{"formula": "solid C3H12BN (SMILES [BH3-][NH2+]CCC)", "case": "molecular crystal, space group P21/c, 4 formula units per primitive cell", "xc": "r2SCAN+rVV10//rev-vdW-DF2", "remark": "the same calculation in rev-vdW-DF2 missed its lab check on differences between like compounds", "energy of sublimation in the static-lattice approximation [kJ/mol]": 98.2, "ΔH_sub(298 K) [kJ/mol]": 93.5}
{"formula": "sublimation 1/2 Hg2(S2CNEt2)4(s) → HgC10H20N2S4(g)", "case": "crystal of discrete molecules packed in P21/c, 2 f.u. in the primitive cell", "xc": "r2SCAN+rVV10//rev-vdW-DF2", "remark": "the same calculation in rev-vdW-DF2 missed its lab check on differences between like compounds", "energy of sublimation in the static-lattice approximation [kJ/mol]": 169.6, "Δ_subH at 298 K (approximated by static Δ_subE − 2RT) [kJ/mol]": 164.6}
{"formula": "solid Yb(C11H24N3)(C5H5)2 (C11H24N3 has SMILES CC(C)[N-]C(=NC(C)(C)C)NC(C)C)", "case": "molecular crystal, orthorhombic, Pbca, Z = 8", "xc": "rev-vdW-DF2", "remark": "this method missed its lab check on differences between like compounds; this functional's sublimation energies depend on the pseudopotentials", "energy of sublimation in the static-lattice approximation [kJ/mol]": 139.2, "Δ_subH at 298 K (approximated by static Δ_subE − 2RT) [kJ/mol]": 134.2, "E_coh (relative to isolated molecules at the in-crystal geometry) [kJ/mol]": 143.8, "ΔE_relax (isolated molecule, crystal geometry → optimized geometry) [kJ/mol]": -4.7}
{"formula": "solid Rh(C12H21Si)(C5H11Si)2 (C12H21Si has SMILES Cc1c(C)c([Si](C)(C)C)[c-](C)c1C, C5H11Si has SMILES [CH-]=C[Si](C)(C)C)", "case": "molecular crystal, space group P212121, 4 formula units per primitive cell", "xc": "r2SCAN-D4//rev-vdW-DF2", "remark": "the same calculation in rev-vdW-DF2 missed its lab check on differences between like compounds", "energy of sublimation in the static-lattice approximation [kJ/mol]": 118.6, "Δ_subH at 298 K (approximated by static Δ_subE − 2RT) [kJ/mol]": 113.7, "dispersion component (D4) of the static energy of sublimation [kJ/mol]": 94.2}
{"formula": "sublimation 1/2 Mg2(C9H20NSi)4(s) → MgC18H40N2Si2(g) (C9H20NSi has SMILES C[Si](C)(C)[N-]C1CCCCC1)", "case": "1 formula unit per primitive cell of the P-1 molecular crystal", "xc": "r2SCAN+rVV10//rev-vdW-DF2", "remark": "the same calculation in rev-vdW-DF2 missed its lab check on differences between like compounds", "energy of sublimation in the static-lattice approximation [kJ/mol]": 214.0, "ΔH_sub(298 K) [kJ/mol]": 207.8}
{"formula": "solid C12H36ClN2SbSi4 (SMILES C[Si](C)(C)[N]([Sb]([Cl])[N]([Si](C)(C)C)[Si](C)(C)C)[Si](C)(C)C)", "case": "crystal of discrete molecules packed in P21/c, 4 f.u. in the primitive cell", "xc": "r2SCAN+rVV10//rev-vdW-DF2", "remark": "the same calculation in rev-vdW-DF2 missed its lab check on differences between like compounds", "energy of sublimation in the static-lattice approximation [kJ/mol]": 121.7, "Δ_subH at 298 K (approximated by static Δ_subE − 2RT) [kJ/mol]": 116.8}
{"formula": "solid Al(C4H11N)(StBu)3 (C4H11N has SMILES CCN(C)C)", "case": "molecular crystal, space group Pbca, 8 formula units per primitive cell", "xc": "r2SCAN+rVV10//rev-vdW-DF2", "remark": "the same calculation in rev-vdW-DF2 missed its lab check on differences between like compounds", "energy of sublimation in the static-lattice approximation [kJ/mol]": 145.9, "Δ_subH at 298 K (approximated by static Δ_subE − 2RT) [kJ/mol]": 141.0}
{"formula": "the sublimation In2(C12H26N2O2)2(Me)2(s) → In2(C12H26N2O2)2(Me)2(g) (C12H26N2O2 has SMILES CN(C)CCN(CC(C)(C)[O-])CC(C)(C)[O-])", "case": "molecular crystal, space group P21/c, 2 formula units per primitive cell, hypothetical packing copied from the Al analogue", "xc": "r2SCAN-D4//rev-vdW-DF2", "remark": "the same calculation in rev-vdW-DF2 missed its lab check on differences between like compounds", "energy of sublimation in the static-lattice approximation [kJ/mol]": 159.3, "Δ_subH at 298 K (approximated by static Δ_subE − 2RT) [kJ/mol]": 154.3, "dispersion component (D4) of the static energy of sublimation [kJ/mol]": 109.9}
{"formula": "solid Os(C10H16)(cod) (C10H16 has SMILES C=C[CH-]CCC(C)=C([CH2-])C)", "case": "molecular crystal, space group Pbca, 8 formula units per primitive cell, hypothetical packing copied from the Ru analogue", "xc": "PBE0-D4//rev-vdW-DF2", "remark": "the same calculation in rev-vdW-DF2 missed its lab check on differences between like compounds", "energy of sublimation in the static-lattice approximation [kJ/mol]": 96.9, "Δ_subH at 298 K (approximated by static Δ_subE − 2RT) [kJ/mol]": 91.9, "dispersion component (D4) of the static energy of sublimation [kJ/mol]": 116.5}
{"formula": "sublimation Hf2(C6H15NSi)2(NMe2)4(s) → Hf2(C6H15NSi)2(NMe2)4(g) (C6H15NSi has SMILES CC[Si]([N-2])(CC)CC)", "case": "P21/c molecular solid, 2 f.u. in each primitive cell, hypothetical packing borrowed from the analogous titanium compound", "xc": "PBE0-D4//rev-vdW-DF2", "remark": "the same calculation in rev-vdW-DF2 missed its lab check on differences between like compounds", "energy of sublimation in the static-lattice approximation [kJ/mol]": 125.3, "ΔH_sub(298 K) [kJ/mol]": 122.9, "dispersion component (D4) of the static energy of sublimation [kJ/mol]": 146.0}
{"formula": "sublimation Ga2(CH2SiMe3)4(dmae)2(s) → Ga2(CH2SiMe3)4(dmae)2(g) (CH2SiMe3 has SMILES C[Si](C)(C)[CH2-])", "case": "C2/c molecular solid, 2 f.u. in each primitive cell, hypothetical packing borrowed from the analogous indium compound", "xc": "r2SCAN+rVV10//rev-vdW-DF2", "remark": "the same calculation in rev-vdW-DF2 missed its lab check on differences between like compounds", "energy of sublimation in the static-lattice approximation [kJ/mol]": 172.8, "Δ_subH at 298 K (approximated by static Δ_subE − 2RT) [kJ/mol]": 167.8}
{"formula": "sublimation 1/2 Hf2(thd)2(OiPr)6(s) → HfC20H40O5(g)", "case": "molecular crystal, space group P-1, 1 formula unit per primitive cell, one ordered component of a disordered crystal", "xc": "rev-vdW-DF2", "remark": "this method missed its lab check on differences between like compounds; this functional's sublimation energies depend on the pseudopotentials", "energy of sublimation in the static-lattice approximation [kJ/mol]": 204.6, "ΔH_sub(298 K) [kJ/mol]": 200.9}
{"formula": "sublimation 1/2 La2(C2H12B2N)6(s) → LaB6C6H36N3(g) (C2H12B2N has SMILES [BH3-][N+]([BH3-])(C)C)", "case": "molecular crystal, space group Pna21, 4 formula units per primitive cell, hypothetical packing copied from the Y analogue", "xc": "rev-vdW-DF2", "remark": "this method missed its lab check on differences between like compounds; this functional's sublimation energies depend on the pseudopotentials", "energy of sublimation in the static-lattice approximation [kJ/mol]": 131.0, "Δ_subH at 298 K (approximated by static Δ_subE − 2RT) [kJ/mol]": 126.0}
{"formula": "solid Zr(C16H25NSi)(NMe2)2 (C16H25NSi has SMILES CC(C)(C)[N-][Si](C)(C)[c-]1cc2c(c1)C1CCC2C1)", "case": "molecular crystal, space group Pbca, 8 formula units per primitive cell, an ordered model of a disordered crystal", "xc": "rev-vdW-DF2", "remark": "this method missed its lab check on differences between like compounds; this functional's sublimation energies depend on the pseudopotentials", "energy of sublimation in the static-lattice approximation [kJ/mol]": 128.5, "Δ_subH at 298 K (approximated by static Δ_subE − 2RT) [kJ/mol]": 123.6, "E_coh (relative to isolated molecules at the in-crystal geometry) [kJ/mol]": 131.4, "ΔE_relax (isolated molecule, crystal geometry → optimized geometry) [kJ/mol]": -2.9}
{"formula": "solid Fe(C19H33)(C5H5) (C19H33 has SMILES CCCCCCCCCCCCCCc1ccc[cH-]1)", "case": "crystal of discrete molecules packed in C2/c, 4 f.u. in the primitive cell", "xc": "r2SCAN+rVV10//rev-vdW-DF2", "remark": "the same calculation in rev-vdW-DF2 missed its lab check on differences between like compounds", "energy of sublimation in the static-lattice approximation [kJ/mol]": 191.6, "Δ_subH at 298 K (approximated by static Δ_subE − 2RT) [kJ/mol]": 186.6}
{"formula": "sublimation 1/2 Er2(C2H12B2N)6(s) → ErB6C6H36N3(g) (C2H12B2N has SMILES [BH3-][N+]([BH3-])(C)C)", "case": "molecular crystal, space group Pna21, 4 formula units per primitive cell, an ordered model of a disordered crystal", "xc": "r2SCAN+rVV10//rev-vdW-DF2", "remark": "the same calculation in rev-vdW-DF2 missed its lab check on differences between like compounds", "energy of sublimation in the static-lattice approximation [kJ/mol]": 116.3, "Δ_subH at 298 K (approximated by static Δ_subE − 2RT) [kJ/mol]": 111.4}